First-principles data

According to LAK ΔSCF on r²SCAN geometries, the metal atom (of those within 4 Å) whose 1s level changes most at interstitial H (charge +1) in amorphous InGaZnO4 with a low mass density of 4.75 g cm⁻³ (remark: not checked against measurements; a learned potential made the glass; without the cell's charged background, about 0.2 eV higher per unit of positive charge; some sites include a lasting rearrangement of the glass) has a site-averaged Ga 2p CLS (10 Ga sites, site BE minus mean Ga BE in the defect-free film) of 0.29 eV, a Ga 2p BE shift vs. the defect-free film's Ga mean (lowest of 10 Ga sites) of -0.34 eV, a XPS binding-energy shift of Ga 2p from the gallium average in the defect-free film (highest value among 10 sites where the probed atom is Ga) of 1.01 eV, a site-averaged In 3d CLS (11 In sites, site BE minus mean In BE in the defect-free film) of 0.38 eV, an In 3d BE shift vs. the defect-free film's In mean (lowest of 11 In sites) of 0.03 eV and a XPS binding-energy shift of In 3d from the indium average in the defect-free film (highest value among 11 sites where the probed atom is In) of 0.75 eV.